Calculated properties

crystal	space group	case	theory	remark	result	expt.
Ti3NiPd2Ge2Si	Amm2, #38	-	LDA	-	density of states within about 0.2 eV of the Fermi level 0.582 states/eV per atom	-
ZrNbSe2Te2	P-3m1, #164	-	r2SCAN+rVV10	-	energy of formation -0.93 eV per atom	-
Y2Pt3Pd3	Pmmm	+3% biaxial strain in the (001) plane	r²SCAN	-	longest distance from Pd to its first shell of neighbours 2.970 Å; strain normal to the (001) plane -3.686 %	-
LiAg3	Pm-3m	on the lattice of PtAg3	r²SCAN	-	elastic constant C44 37.69 GPa; Poisson's ratio (Hill average) 0.345; longitudinal speed of sound in a polycrystal 3.620 km/s; transverse speed of sound in a polycrystal 1.762 km/s; elastic Debye temperature 230.6 K	-
SrFeSb2O6	R3	-	MACE-MPA-0 (machine-learned potential)	-	volume 15.9 Å³ per atom	-
LaTi2B2	I4/mmm	-	OFR2	-	energy of formation -0.20 eV per atom	-
NiPdTi2	Pm, #6	-	rMS-RPBEl	doubtful: it includes the strain energy of another functional's geometry	energy of formation -0.45 eV per atom	-
Ba2ScSnO6	Fm-3m	-	GGA-PBEsol	-	volume 14.2 Å³ per atom	-
IrC6N6H3	P-31m, #162	-	PET-OMat-S (machine-learned potential)	-	shear modulus (Hill average) 21.32 GPa; Young's modulus (Hill average) 56.03 GPa; elastic constant C11 69.14 GPa; elastic constant C12 27.49 GPa; elastic constant C13 66.61 GPa; elastic constant C33 114.0 GPa	-
GaCoF6	R-3, #148	-	TM	-	net moment 0.50 μB per atom	-
Li3BiO4	I-43m, #217	at the lattice parameters of Li3NbO4	r²SCAN	-	bulk modulus 136 GPa	-
HgLi2AcBi2	P-3m1, #164	-	SCAN	-	energy of formation -0.66 eV per atom	-
ruthenium tetroxide (RuO4)	C2/c, #15	at a pressure of 1 GPa	HSE06+D3	-	lattice constant a 9.185 Å; lattice constant b 4.393 Å; lattice constant c 8.404 Å; density 3.620 g/cm³; mean distance to the nearest neighbour 1.669 Å; shortest distance from Ru to its first shell of neighbours 1.669 Å	RuO4 (monoclinic, C2/c) at ambient pressure: density = 3.29 g/cm³ (298 K)
SrCaCo8Sn4	I422	-	GGA-PBEsol	-	net moment 0.65 μB per atom	-
SrMg2Hg2	I4/mmm	+0.8% biaxial strain in the (100) plane	HISS	-	density of states within about 0.2 eV of the Fermi level 0.487 states/eV per atom	-
SrCoCuZn	R3m, #160	-	r²SCAN	-	density of states within about 0.2 eV of the Fermi level 0.580 states/eV per atom; mean Fermi velocity 4.440 10⁵ m/s; spin polarisation near the Fermi level -34.20 %; largest spin moment on one atom 1.762 μB	-